At the optB88-vdW//r2SCAN+rVV10 level, tetrakis(dimethylamido)molybdenum adsorbed on a full inhibitor layer of acetic acid (bound by AcOH + NH2* → C2H3O2* + NH3; 4.3 per nm²) on amorphous Si₃N₄ with 4.3 NH₂ and 4.3 NH per 100 Å² of surface (1.16 nm² of surface per supercell) (remark: not checked against measurements; one patch of a glass that a learned potential made; the slab has a lower form) shows a molecular adsorption energy (negative if bound) of -0.94 eV.
According to ωB97M-V//r2SCAN+rVV10, H2 adsorbed on a full inhibitor layer of ethanol (bound by EtOH + OH* → C2H5O* + H2O; 5.9 per nm²) on a-HfO₂ with a surface OH coverage of 6.7 per nm² (1.19 nm² of surface per supercell) (remark: r2SCAN+rVV10 missed its lab check on layers' densities and losses; one patch of a glass that a learned potential made; the reference surface relaxed to a lower form) has a molecular adsorption energy (negative if bound) of -0.19 eV.
According to RPBE//r2SCAN+rVV10, Si2Cl6 adsorbed on W(110) (clean surface) (1.13 nm² of surface per supercell) (remark: not checked against measurements; a lower, reacted state exists) has a molecular adsorption energy (negative if bound) of 1.11 eV.
At the r2SCAN+rVV10 level, tetrakis(ethylmethylamido)hafnium adsorbed on a full inhibitor layer of 3-hexyne (bound by hexyne → C6H9* + ½ H2; 3.2 per nm²) on Ru(0001) (clean surface) (1.57 nm² of surface per supercell) (remark: not checked against measurements) shows a molecular adsorption energy (negative if bound) of -0.85 eV.
At the RPBE//r2SCAN+rVV10 level, butylphosphonic acid adsorbed on Co(0001) (clean surface) (1.47 nm² of surface per supercell) (remark: not checked against measurements) shows a molecular adsorption energy (negative if bound) of 0.20 eV.
According to optB88-vdW//r2SCAN+rVV10, (cyclopentadienyl)tris(dimethylamido)hafnium adsorbed on a full inhibitor layer of 1-octanethiol (bound by OctSH → C8H17S* + ½ H2; 6.1 per nm²), less one molecule per cell, on Cu(111) (clean surface) (1.48 nm² of surface per supercell) (remark: not checked against measurements) has a molecular adsorption energy (negative if bound) of -0.81 eV.
According to optB88-vdW//r2SCAN+rVV10, HfCl4 adsorbed on a full inhibitor layer of butyl(dimethylamino)dimethylsilane (bound by SiMe2(nBu)(NMe2) + H* → SiC6H15* + C2H7N; 2.1 per nm²), less one molecule per cell, on a-SiO₂ with a surface OH coverage of 4.1 per nm² (1.45 nm² of surface per supercell) (remark: not checked against measurements; one patch of a glass that a learned potential made; the slab has a lower form) has a molecular adsorption energy (negative if bound) of -1.03 eV.
At the optB88-vdW//r2SCAN+rVV10 level, dichlorodimethylsilane adsorbed on clean TiN(100) surface (1.16 nm² of surface per supercell) (remark: not checked against measurements) shows a molecular adsorption energy (negative if bound) of -1.43 eV.
According to r2SCAN+rVV10, Mo(C6H6)2 adsorbed on a full inhibitor layer of (dimethylamino)trimethylsilane (bound by SiMe3(NMe2) + H* → SiC3H9* + C2H7N; 2.7 per nm²), less one molecule per cell, on a-Al₂O₃ with a surface OH coverage of 7.2 per nm² (1.11 nm² of surface per supercell) (remark: not checked against measurements; a structure isn't fully relaxed; one patch of a glass that a learned potential made; the slab has a lower form) has a molecular adsorption energy (negative if bound) of -1.00 eV.
According to optB88-vdW//r2SCAN+rVV10, MoO2Cl2 adsorbed on a full inhibitor layer of C6H6 (bound by C6H6 → C6H5* + ½ H2; 2.6 per nm²) on Mo(110) (clean surface) (1.54 nm² of surface per supercell) (remark: not checked against measurements; it binds more strongly between the inhibitors) has a molecular adsorption energy (negative if bound) of -1.47 eV.
At the rev-vdW-DF2//r2SCAN+rVV10 level, tetrakis(dimethylamido)hafnium adsorbed on hydroxylated monoclinic ZrO2(-111), with 4.5 bridging OH per nm² (1.33 nm² cell) (remark: not checked against measurements; includes a rearrangement of the surface) shows a molecular adsorption energy (negative if bound) of -2.35 eV.